Q: What does r²SCAN+rVV10 give for interstitial Ar in orthorhombic Sb2Se3 [Pnma]?
A: The minimum Ar–Se interatomic distance in charge state 0 is 3.04 Å.